Simulation summary

[ωB97X-D3(BJ)] saddle point for the gas-phase NbF5 + SiHCl3 → Nb(SiCl3)F4 + HF silylation reaction, singlet-state reaction: d(Nb–F) of the breaking bond = 2.19 Å, Mayer bond index of the breaking Nb···F bond = 0.40, d(H–Si) of the breaking bond = 1.86 Å, Mayer bond index of the breaking H···Si bond = 0.31, r(Nb–Si) for the bond being formed = 2.81 Å, Mayer bond order (MBO) of the Nb–Si bond being formed = 0.54
[ωB97X-D3(BJ)] gaseous NbF⁻, quartet, anion of: niobium monofluoride (remark: a ground state's spin is unsure): Nb–F separation = 1.932 Å
[ωB97X-D3(BJ)] gaseous NbFCl4⁺, doublet, cation of: tetrachlorofluoroniobium: Nb–F separation = 1.812 Å, shortest center-to-ligand Nb-Cl distance = 2.185 Å, longest Nb(center)–Cl(ligand) distance = 2.402 Å, smallest angle subtended at niobium by two bonded chlorine atoms = 64 deg, widest Cl–Nb–Cl angle = 125 deg, smallest Cl–Nb–F valence angle = 85 deg
[ωB97X-D3(BJ)] the gas-phase protolysis NbF5 + HI → NbF4I + HF: Nb–F interatomic distance for the bond that reacts in the first reactant = 1.87 Å, Mayer bond order (MBO) of the reactive Nb–F bond in the first reactant = 0.93, Hirshfeld charge q_Nb in reactant 1 = 1.16 e, length of the reacting H–I bond in the second reactant = 1.61 Å, MBO(H–I) for the reacting bond in the second reactant = 0.99
[ωB97X-D3(BJ)] gaseous NbFCl⁺, triplet, cation of: chlorofluoroniobium: Nb–F separation = 1.807 Å, Nb–Cl separation = 2.217 Å, Cl–Nb–F valence angle = 136 deg